First-principles data

Compound	Symmetry	System	Theory	Result	experimental value
InAl4As5	P21	-	r2SCAN+rVV10	E_f -0.56 eV per atom	-
Cd4Zn7CoMo12O48	C2	-	r2SCAN+U	E_f -1.78 eV per atom	-
Lu2MgTaO5N	P21	-	r2SCANh	theoretical minimum direct band gap 5.06 eV; theoretical E_gap with SO coupling 4.95 eV; E_hull (compound itself excluded from the hull) 53 meV atom⁻¹	-
Fe2Ti4N3	P4/mmm	-	PBEsol	theoretical band-gap energy 0.00 eV	-
Ti2Fe2RhSn	P-3m1	-	r2SCAN	ρ 8.28 g/cm^3; E_hull (compound itself excluded from the hull) 102 meV atom⁻¹; cohesive energy 4.93 eV per atom; D(EF) 0.34 per eV per atom	-
zinc-blende strontium oxide	-	-	r2SCAN+rVV10	K0 67 GPa	SrO (NaCl type, Fm-3m): bulk modulus = 91 GPa (mean cation polyhedral modulus, equals crystal's by symmetry)
FeCu	P4/mmm	-	r2SCAN	atomic volume 11.8 Å³/atom	-
La5Ru2Bi	I4/mcm	(103) surface	r2SCAN	surface energy σ 0.72 J/m2	-
FeCo2Zn	Fm-3m	-	PBEsol	K0 207 GPa	-
SrAg2SnO4	I4/mmm	-	r2SCAN	E_f -1.26 eV per atom	-
Zn2InMoO5	R3m	-	r2SCAN+U	E_f -1.74 eV per atom	-
Ge2N	P-3	-	r2SCAN	ρ 5.18 g/cm^3; E_hull (compound itself excluded from the hull) 158 meV atom⁻¹; cohesive energy 4.12 eV per atom; D(EF) 0.01 per eV per atom	-